DFT results

## HfRh2Pt8 [C2/m]
r2SCAN results
DOS(E_F) (with SOC): 1.13 per eV per atom
cohesive energy including spin-orbit coupling: 5.65 eV/atom

## C13H20BNO2 [P-1]
r2SCAN+rVV10 results
N quadrupolar coupling magnitude: 2.52 MHz
position of the highest-frequency peak in the nitrogen NQR spectrum: 2.23 MHz

## yttrium nitride Y5N [R-3m]
r2SCAN results
d ln μ/d ln V of the magnetic moment μ: 0.77
bulk modulus: 53.0 GPa

## Au-Zn-In compound Au4Zn3In [Pmma]
r2SCAN results
calculated SOC-corrected band gap: 0.00 eV

## rubidium thallium zinc chloride RbTlZn2Cl6 [C2/c]
r2SCAN+rVV10 results
EFG V_zz (Rb): -1.08 ×10²¹ V/m²
Rb quadrupolar asymmetry parameter η_Q: 0.94
Rb quadrupolar coupling magnitude: 3.49 MHz
position of the highest-frequency peak in the rubidium NQR spectrum: 1.99 MHz
EFG V_zz (Tl): -1.66 ×10²¹ V/m²
Tl quadrupolar asymmetry parameter η_Q: 0.88

## CsSi (cesium monosilicide) [I41/acd]
r2SCAN results
m_e* in the ab plane: 0.79 m_e
m_e* along c: 0.62 m_e

## La-Zn-Al compound La3Zn4Al4 [Immm]
r2SCAN results
⟨q_Bader⟩(La): 1.39 e
⟨q_Bader⟩(Zn): -1.33 e
⟨q_Bader⟩(Al): 0.28 e

## BaZn13 [Fm-3c]
r2SCAN results
⟨q_Bader⟩(Ba): 1.21 e
⟨q_Bader⟩(Zn): -0.09 e

## potassium gallium uranium chloride KGa2UCl8 [P2/m]
r2SCAN+rVV10 shifted to the HSE06 gap results
zero-frequency electronic refractive index: 1.98
electronic part of the relative permittivity (ε_el): 3.93
refractive index at 589 nm: 1.62
optical birefringence (λ → ∞): 0.081
birefringence at a wavelength of 589 nm: 0.339
photon energy at which the direct absorption coefficient reaches 1 μm⁻¹: 1.58 eV

## Mg-Pd-Au-Ga compound Mg3Pd2AuGa3 [P-62m]
r2SCAN results
width of the hyperbolic region: 0.00 eV
absorptive part ε_2 of the interband dielectric function averaged from 800 to 2500 nm: 51

## Zr-Os-Ga compound Zr6Os7Ga16 [Fm-3m]
r2SCAN results
DOS(E_F) (with SOC): 0.54 per eV per atom

## niobium gold carbide Nb4AuC2 [Cmcm]
r2SCAN results
Nb 4d orbital occupancy per atom: 4.1
Nb 4d-band center vs. E_F (occupied states): -3.11 eV
Au 5d orbital occupancy per atom: 9.4
Au 5d-band center vs. E_F (occupied states): -5.61 eV
C 2p orbital occupancy per atom: 3.2
C 2p-band center vs. E_F (occupied states): -4.30 eV